{"formula": "Si(100)-(2×1), with one Cl on each dimer atom", "case": "I atom (bonded to Si of the surface) of reacted SiH2I2 (split into ClH2ISi (with Cl from the slab, with no bond to the surface) and I (on Si)), coverage 0.85 per nm²", "xc": "r2SCAN ΔSCF on r2SCAN+rVV10 geometries", "remark": "not checked against measurements; other products may be lower", "I 3d5/2 core-electron binding energy shift (ΔCEBE) relative to I bound to Si in an isolated SiH₂I₂ molecule [eV]": -1.64, "I 3d5/2 XPS shift due to initial-state effects, relative to Si-bound I in SiH₂I₂ vapor [eV]": 0.32, "core-hole screening part of the I 3d5/2 CLS relative to I bonded to Si in an isolated SiH₂I₂ molecule [eV]": -1.96}
{"formula": "Ti(NH₃)Cl₃(ads) → TiCl₃(ads) + NH₃(ads) on mixed-terminated (N/Ti) TiN(100)", "xc": "harmonic transition-state theory on rev-vdW-DF2", "remark": "this method missed its lab check on barriers", "log10 of the rate constant of the forward reaction in s⁻¹ at 200 °C": 6.0, "log10 of the rate constant of the forward reaction in s⁻¹ at 300 °C": 7.5, "log10 of the rate constant of the forward reaction in s⁻¹ at 400 °C": 8.5}
{"formula": "2H-MoSe₂", "sg": "P6₃/mmc", "case": "interstitial tantalum atom (Taᵢ)", "xc": "r2SCAN+rVV10", "Bader charge of the Ta atom in charge state +3 [e]": 1.64, "Bader charge of the Ta atom in charge state +2 [e]": 1.42, "Bader charge of the Ta atom in charge state -1 [e]": 1.31}
{"formula": "AlN", "sg": "P63mc", "case": "cleavage through a sheet of interstitial Li in the (10-10) plane, wurtzite structure, 1.62 Li per nm² or 1 per 4 primitive cells of the plane, neutral cell, cut between atomic planes 1.79 Å apart, with Al and N outermost on both sides", "xc": "r²SCAN", "decohesion energy without relaxation at a separation of 0.25 Å beyond the equilibrium interplanar spacing [J/m^2]": 0.527, "decohesion energy without relaxation at a separation of 0.45 Å beyond the equilibrium interplanar spacing [J/m^2]": 1.275, "decohesion energy without relaxation at a separation of 0.65 Å beyond the equilibrium interplanar spacing [J/m^2]": 2.023, "decohesion energy without relaxation at a separation of 0.9 Å beyond the equilibrium interplanar spacing [J/m^2]": 2.829, "decohesion energy without relaxation at a separation of 1.4 Å beyond the equilibrium interplanar spacing [J/m^2]": 3.915, "decohesion energy without relaxation at a separation of 2.2 Å beyond the equilibrium interplanar spacing [J/m^2]": 4.631}
{"formula": "hydroxylated wurtzite ZnO(10-10), with 3.0 terminal OH, 3.0 bridging OH and 3.0 H2O per nm²", "case": "reaction O-H* + TiCl4 → O-TiCl3* + HCl (first ligand exchange), 1.34 nm² cell", "xc": "RPBE//r2SCAN+rVV10", "remark": "not checked against measurements; other bonds change too", "precursor-state adsorption energy before reaction (negative = bound) [eV]": 0.15, "reaction energy with both reactants and products at infinite separation [eV]": 0.21, "pre-desorption reaction energy, from separated reactants to adsorbed products [eV]": 0.31, "desorption energy of the gas-phase product [eV]": -0.09}
{"formula": "reduced-density amorphous InGaZnO₄ (ρ = 4.75 g cm⁻³)", "case": "Ga atom (bonded to 4 O; 3.12 Å from the defect) at an O vacancy (charge 0; the missing O was bonded to 1 In and 2 Zn; nearest metals In at 2.0 Å, Zn at 2.2 Å, Zn at 2.6 Å, Ga at 3.1 Å and Ga at 3.3 Å)", "xc": "r²SCAN", "remark": "not checked against measurements; a learned potential made the glass; includes a lasting rearrangement of the glass; with the core hole its sign may differ", "initial-state Ga 1s core-level binding energy shift relative to the Ga average in the defect-free film [eV]": -0.05, "initial-state chemical shift of the Ga 1s XPS binding energy from the same atom's defect-free value [eV]": 0.21}
{"formula": "CH₂CHO* → CH₂CH* + O* on Mo(110)", "xc": "r2SCAN+rVV10//rev-vdW-DF2", "remark": "the same calculation in rev-vdW-DF2 missed its lab check", "activation energy from the adsorbed reactant [eV]": 0.55}
{"formula": "3C-SiC", "sg": "F-43m", "case": "Ca on C's site, charge +3, 1 unpaired electron, Ca relaxed off the site, no free-carrier scattering, 1e20 defects/cm³", "xc": "PBEsol (partly with r2SCAN force constants) + T-matrix and Boltzmann transport", "remark": "the same calculation in r2SCAN missed its lab check on dopants that give free carriers; the defect's scattering is probably a little low; leaves out scattering by the defect's spin or reorientation; may not be converged in the phonon mesh; from a small supercell, whose images affect the defect strongly", "suppression of the phonon thermal conductivity at 300 K [%]": 67, "300 K thermal resistivity rise due to defects [m K/kW]": 4.2}